[r2SCAN] LBO (LiB3O5): highest thickness-shear piezoelectric coupling K² = 4.7 %, largest thin-film piezoelectric coefficient e_31,f = 0.70 C/m2, highest piezoelectric harvester figure of merit = 9.0 GPa
[r2SCAN] Cu2InAlS4 (I-42m): highest thickness-shear piezoelectric coupling K² = 1.8 %, largest thin-film piezoelectric coefficient e_31,f = 0.26 C/m2, highest piezoelectric harvester figure of merit = 0.8 GPa
[r2SCAN] AlGaZnS4 (No. 82): highest thickness-shear piezoelectric coupling K² = 0.7 %, largest thin-film piezoelectric coefficient e_31,f = 0.17 C/m2, highest piezoelectric harvester figure of merit = 0.37 GPa
[r2SCAN] YLaS2F2 (No. 99): highest thickness-shear piezoelectric coupling K² = 0.2 %, largest thin-film piezoelectric coefficient e_31,f = 0.21 C/m2, highest piezoelectric harvester figure of merit = 0.33 GPa
[r2SCAN+rVV10 and r2SCAN] Ag2SrTeSe (No. 156): highest thickness-shear piezoelectric coupling K² = 1.0 %, largest thin-film piezoelectric coefficient e_31,f = 0.24 C/m2, highest piezoelectric harvester figure of merit = 0.45 GPa
[r2SCAN] CdC7H2O6·3H2O (No. 1): highest thickness-shear piezoelectric coupling K² = 8.7 %, largest thin-film piezoelectric coefficient e_31,f = 0.72 C/m2, highest piezoelectric harvester figure of merit = 8.3 GPa
[r2SCAN and HSE06] BaRhSbO6 (P312): highest thickness-shear piezoelectric coupling K² = 1.0 %, largest thin-film piezoelectric coefficient e_31,f = 0.35 C/m2, highest piezoelectric harvester figure of merit = 0.96 GPa
[r2SCAN+rVV10 and r2SCAN] GaPTeSe3 (No. 1): highest thickness-shear piezoelectric coupling K² = 2.6 %, largest thin-film piezoelectric coefficient e_31,f = 0.25 C/m2, highest piezoelectric harvester figure of merit = 0.67 GPa
[r2SCAN+rVV10 and r2SCAN] Zn4TeSe3 (No. 160): highest thickness-shear piezoelectric coupling K² = 0.0 %, largest thin-film piezoelectric coefficient e_31,f = 0.01 C/m2, highest piezoelectric harvester figure of merit = 0 GPa
[r2SCAN] CdCu2SiSe3S (No. 8): highest thickness-shear piezoelectric coupling K² = 1.5 %, largest thin-film piezoelectric coefficient e_31,f = 0.23 C/m2, highest piezoelectric harvester figure of merit = 0.6 GPa
[r2SCAN] AlInZnS4 (No. 82): highest thickness-shear piezoelectric coupling K² = 2.4 %, largest thin-film piezoelectric coefficient e_31,f = 0.26 C/m2, highest piezoelectric harvester figure of merit = 0.95 GPa
[r2SCAN] Li3SbS3 (No. 33): highest thickness-shear piezoelectric coupling K² = 1.5 %, largest thin-film piezoelectric coefficient e_31,f = 0.25 C/m2, highest piezoelectric harvester figure of merit = 0.42 GPa
[r2SCAN] Al2Sr2O5 (No. 46): highest thickness-shear piezoelectric coupling K² = 6.8 %, largest thin-film piezoelectric coefficient e_31,f = 1.23 C/m2, highest piezoelectric harvester figure of merit = 9.0 GPa
[r2SCAN+U and PBEsol+U] Mo2Ba5O10 (No. 9): highest thickness-shear piezoelectric coupling K² = 5.7 %, largest thin-film piezoelectric coefficient e_31,f = 1.06 C/m2, highest piezoelectric harvester figure of merit = 4.7 GPa
[r2SCAN+rVV10 and r2SCAN] ZnMgSe2 (No. 31): highest thickness-shear piezoelectric coupling K² = 1.2 %, largest thin-film piezoelectric coefficient e_31,f = 0.17 C/m2, highest piezoelectric harvester figure of merit = 0.4 GPa
[r2SCAN] GaLaOS2 (No. 29): highest thickness-shear piezoelectric coupling K² = 0.4 %, largest thin-film piezoelectric coefficient e_31,f = 0.16 C/m2, highest piezoelectric harvester figure of merit = 0.22 GPa